Calculated properties

formula	case	method	remark	harmonic frequency ω [cm⁻¹]
Si(100)-(2×1), with one H on each dimer atom	band of the bend of SiH bonded to Ru and three Si (the higher in wavenumber of 2 such; one mode per cell) at the reacting site after the step Si-H* + RuCp2 → Si-Ru(C5H5)* + CpH, 1.2 nm² cell	DFT (PBEsol)	the product may have lower forms	715